Simulation summary

r²SCAN gives silver gallium oxide (AgGaO2) in I-42d a max. longitudinal piezo coefficient e of 0.41 C/m2, a hydrostatic piezoelectric strain coefficient (magnitude) of 0.0 pC/N, a (k_t²)_max of 1.0 %, a highest thickness-shear piezoelectric coupling K² of 15.5 %, a maximum effective transverse piezoelectric coefficient e_31,f of 0.59 C/m2 and a max. energy harvesting FoM of 3.5 GPa.
r2SCAN+U predicts that BaMn(PO4)2 in P-3 (at 600 kelvin) has a lattice thermal conductivity (k_L) of 2.4 W/(m K), a lattice thermal conductivity κ_pure of isotopically pure material of 2.4 W/(m K), a κ_lat (grain size 100 nm) of 2.1 W/(m K), a lattice component of thermal diffusivity of 0.84 mm²/s, an isochoric heat capacity Cv of 2.83 MJ/(m³ K) and an anharmonic linewidth/frequency (heat-capacity-weighted, %) of 4.2.